Calculated properties

| Compound | Space group | Case | Theory | Remark | Result |
|---|---|---|---|---|---|
| amorphous SiO2 with 4.1 OH per nm² | - | reaction O-H* + EtI → O-C2H5* + HI (EtI = iodoethane), 1.45 nm² cell, gas at 10 Pa | transition-state theory on HSE06-D3(BJ)//r²SCAN+rVV10 | not checked against measurements; one patch of a glass that a learned potential made; the slab has a lower form | Arrhenius activation energy for desorption of the gaseous product at 250 °C 0.53 eV; log10(k_des/s⁻¹) of the gaseous product at 250 °C 10.2 |
| SrAuSi3 | I4mm, tetragonal | r2SCAN structure | r²SCAN+SOC + Boltzmann transport with a constant mean free path | the same calculation in r2SCAN missed its lab check; so anisotropic that a polycrystal's value can lie far from the mean | apparent carrier concentration from the magnitude of the mean Hall coefficient at 295 K 0.854 ×10²² cm⁻³; Hall mobility per nanometre of carrier mean free path (T = 295 K) 3.77 cm²/(V s) |
| gaseous CoOBr2 | - | name: dibromooxocobalt | ωB97X-D3(BJ) | - | vibrational zero-point energy 0.119 eV |
| amorphous Al2O3 with 7.2 OH per nm² | - | MoCl5 adsorbed on a full inhibitor layer of methanethiol (bound by MeSH + OH* → CH3S* + H2O; 4.5 per nm²), 1.11 nm² cell, gas at 10 Pa | transition-state theory on r²SCAN+rVV10 | not checked against measurements; one patch of a glass that a learned potential made; the slab has a lower form; with estimated vibrations | log10 θ_mol,eq (fractional, non-reactive) at 400 °C -4.6 |
| monoclinic hafnium oxide | P21/c, monoclinic | O-site As, on the O site with 3 Hf neighbours at a mean 2.08 Å, net spin 0 μB at charge +7 and 1 μB at charge +6 | HISS | it has rearranged away from the named sites; one charge is never the lowest (negative U); an unsure charge correction; one vibration describes it poorly; such values missed their lab check | S_HR in charge state +7, from the geometry of charge state +6 75; effective phonon frequency ħΩ for charge state +7 in the +7/+6 configuration coordinate diagram 31 meV; S_HR in charge state +6, from the geometry of charge state +7 89; effective phonon frequency ħΩ for charge state +6 in the +7/+6 configuration coordinate diagram 26 meV |
| gas-phase reaction Cu(nacnac)(PEt3) → Cu(nacnac) + PEt3 | - | nacnac: N,N'-dimethyl-2,4-pentanediiminato | PBE0-D3(BJ) | this method missed its lab check | bond-breaking enthalpy at 298 K 154.0 kJ mol⁻¹; entropy change of the reaction at 298 K and 1 bar 175 J/(mol K) |
| gas-phase reaction Bi(NEt2)3 + NH3 → Bi(NH2)(NEt2)2 + HNEt2 | - | - | transition-state theory on ωB97M-V//PBE0-D3(BJ) | not checked against measurements; the barrier from the reactants' complex may be much higher | decadic logarithm of the rate per molecule (s⁻¹) at T = 200 °C with 100 Pa of the co-reactant -4.9; decadic logarithm of the rate per molecule (s⁻¹) at T = 300 °C with 100 Pa of the co-reactant -3.6; decadic logarithm of the rate per molecule (s⁻¹) at T = 400 °C with 100 Pa of the co-reactant -2.7 |
| Co(acac)2 adsorbed on Co/Si-terminated CoSi(100) | - | acac: acetylacetonate | rev-vdW-DF2 | - | d_max(C-O) within the adsorbate 1.32 Å |
| regular O site near the interface between amorphous InGa3Zn2O8 and amorphous Al2O3 on top of it | - | 3.9 Å into the amorphous InGa3Zn2O8 from interface 2, total charge +1, reaction: O-H → H on another O, sought towards the channel's middle | DFT-r2SCAN | one path at one site in one model; not checked against measurements | forward activation energy 0.18 eV; reverse activation energy 0.85 eV; reaction energy -0.67 eV |
| reduced-density amorphous InGaZnO4 (ρ = 5.53 g cm⁻³) | - | O atom (bonded to 2 In and 1 Ga; 2.54 Å from the defect) at interstitial H (charge +1; as a hydroxyl; nearest metals In at 2.7 Å, In at 2.7 Å, Ga at 2.9 Å, In at 3.6 Å and Ga at 4.0 Å) | HSE06 on r²SCAN geometries | such values missed their lab check; a learned potential made the glass | ¹⁷O QCC (C_Q) 4.55 MHz |
| amorphous In-Zn oxide (In:Zn = 5:1) | - | H atom (of a hydroxyl; nearest O at 1.000 and 1.62 Å; its O has Zn at 2.03 Å (which has 5 O), In at 2.18 Å (6 O), In at 2.36 Å (6 O)) at interstitial H (charge -1; as a hydroxyl; nearest metals Zn at 2.5 Å, In at 2.6 Å, In at 2.8 Å, In at 2.9 Å and In at 2.9 Å) | LAK on r²SCAN geometries | such values missed their lab check, which had only other elements; a learned potential made the glass; it may ionize in a larger cell; metals trap two of the electrons, and in HSE06 such forms are almost never as stable as charge +1; includes a lasting rearrangement of the glass | ²H quadrupole coupling constant C_Q 0.188 MHz; asymmetry η_Q of the quadrupole coupling tensor 0.02 |
| formation of H2O and GeF(GeH3)2(OGeH3) from H2O2 and GeF(GeH3)3 in aqueous solution | - | undissociated molecules at 1 mol/L in pure water, no explicit solvent | DLPNO-CCSD(T)/CBS//B3LYP-D4 plus ωB97M-V/SMD solvation | checked against only a few measurements | free energy of reaction ΔG_r (T = 25 °C) -371.9 kJ mol⁻¹ |
| TiAl | P4/mmm | randomly placed Ti vacancies, 5.9 per 100 lattice sites, or 12% of the Ti sites, atoms at rest, averaged over directions | PBEsol + Kubo-Greenwood | not checked against measurements; a cell changed shape, which a film might not allow | residual electrical resistivity 86.4 micro-ohm cm; specific residual resistivity of the defects ρ_0/c 15 μΩ cm per % of sites |
| diamond cubic Si | Fd-3m | interstitial N, net spin 1 μB at charge 0 and 0 μB at charge -1, in a metastable form at charge 0 | DFT-HSE06 | - | mass-weighted structural difference ΔQ = (Σ m_i ΔR_i²)^½ between charge states 0 and -1 1.85 amu^½ Å; largest atomic displacement between the 0 and -1 charge states 0.33 Å |
| amorphous indium gallium oxide with an atomic In:Ga ratio of 3:1 | - | In atom (neighbours O at 2.09, 2.13, 2.17, 2.17 and 2.22 Å; nearest metal In at 3.23 Å; 2.77 Å from the defect) at an O vacancy (charge +2; the missing O was bonded to 3 In; nearest metals In at 2.3 Å, In at 2.4 Å, In at 2.5 Å, In at 2.8 Å and Ga at 3.7 Å) | DFT-r2SCAN | such values missed their lab check, which had only other elements; a learned potential made the glass | ¹¹⁵In quadrupole coupling C_Q (eQV_zz/h) 250 MHz; asymmetry η_Q of the quadrupole coupling tensor 0.83 |
| gaseous Rh(C5Me5)(CO)2 | - | name: dicarbonyl(pentamethylcyclopentadienyl)rhodium | ωB97X-D3(BJ) | - | vibrational zero-point energy 6.558 eV |